Computed values

a single Pd adatom on monolayer 1T-HfS2 / r2SCAN+rVV10 (remark: this method missed its lab check on barriers) / hopping barrier along the easiest diffusion direction 0.660 eV
one adsorbed Re atom on an Fe(100) substrate / RPBE (remark: the same calculation in r2SCAN+rVV10 missed its lab check on barriers) / hopping barrier along the easiest diffusion direction 0.466 eV / activation barrier for atomic exchange between the adatom and the surface layer 0.319 eV
one adsorbed Ga atom on an Pd(111) substrate / RPBE (remark: the same calculation in r2SCAN+rVV10 missed its lab check on barriers; the slab's magnetism may be an artefact) / hopping barrier along the easiest diffusion direction 0.145 eV
single Co adatom on Cu(100) with Ru in a quarter of its top layer / r2SCAN+rVV10 (remark: not checked against measurements; the program warned about an electronic state; the slab's magnetism may be an artefact; the added element's arrangement is assumed) / hopping barrier along the easiest diffusion direction 0.715 eV